Within r2SCAN meta-GGA, CrNi6Si (P4/mmm) is found to have an enthalpy of formation of -0.17 eV atom⁻¹. rhombohedral CaNi$_{3}$ (R-3m) was studied in r2SCAN meta-GGA, where its enthalpy of formation equals -0.12 eV atom⁻¹. CoSnF6 (R-3) was studied in GGA-PBE, where its enthalpy of formation equals -2.19 eV atom⁻¹. Within r2SCAN+rVV10, cubic LiCrS$_{2}$ (Fd-3m) is found to have an enthalpy of formation of -1.29 eV atom⁻¹.